| formula | space group | case | theory | length of the most stretched C–C bond at 12.5% tensile strain [Å] | length of the most stretched C–C bond at 15% tensile strain [Å] | length of the most stretched C–C bond at 17.5% tensile strain [Å] |
|---|---|---|---|---|---|---|
| C | Fd-3m | [210] tensile deformation with full transverse and shear relaxation | r2SCAN | 1.662 | 1.691 | 1.721 |